Calculations on the (11-20) surface of Bi2Sb2Te3 in R-3m (8.7 Å film) with LDA yield an electron affinity of 4.42 eV.
Calculations on Rb$_2$CaCl$_2$I$_2$(100) surface in I4/mmm (8.0 Å thick film) with HSE06 yield an electron affinity of 1.54 eV.
Calculations on a (11-20) film of CdInPSe (about 8 Å thick (on the ordered crystal's own axes), with As for the outermost P) with r2SCAN yield an electron affinity of 3.92 eV.
With N12, we obtain for ordered PbS$_{0.75}$Se$_{0.25}$(010) surface in P2$_1$/m (10.5 Å thick film) an electron affinity of 3.40 eV.
With r2SCAN, we obtain for tellurium dioxide(010) surface in Fdd2 (10.6 Å thick film) an electron affinity of 2.55 eV.
With HISS, we obtain for lead metastannate(11$\bar{2}$0) surface in R$\bar{3}$c (8.7 Å thick film) an electron affinity of 3.48 eV.
Calculations on Rb$_2$YScS$_4$(11$\bar{2}$0) surface in P$\bar{3}$m1 (3.9 Å thick film) with HSE06 yield an electron affinity of 1.90 eV.
Calculations on Ba$_7$Sb$_4$O(001) surface in C2/m (9.7 Å thick film) with PBEsol yield an electron affinity of 1.72 eV.
With r2SCAN+rVV10, we obtain for ordered AlP$_{0.8}$Sb$_{0.2}$(100) surface in I$\bar{4}$ (8.8 Å thick film) an electron affinity of 4.49 eV.
Calculations on the (100) surface of CdHg4Se3Te2 in Imm2 (8.9 Å film) with HSE06 yield an electron affinity of 4.38 eV.
Calculations on BaMgO$_2$(001) surface in Pnma (6.0 Å thick film) with r2SCAN yield an electron affinity of 1.74 eV.
With PBEsol, we obtain for FeBi$_2$F$_8$(010) surface in C2/m (7.3 Å thick film) an electron affinity of 3.71 eV.